Simulation summary

Cu2InGaO4 (space group P-3m1) by DFT-r2SCAN -> highest polar LO phonon frequency 734 1/cm